{"compound": "Hf₄CN₂", "space_group": "I-4m2, #119", "system": "Cl substituting for N (Cl_N) (site 1 of 2), substituted fraction x = 1/10", "method": "revTPSS", "density of states within about 0.4 eV of the Fermi level [states/eV per atom]": 0.466}
{"compound": "titanium molybdenum tungsten phosphide Ti₄MoWP₄", "space_group": "P4/m, #83", "method": "BLYP", "density of states within about 0.4 eV of the Fermi level [states/eV per atom]": 0.662, "energy of mixing from Ti2WP2 and Ti2MoP2 in the P4/mbm structure [meV/atom]": -0.795}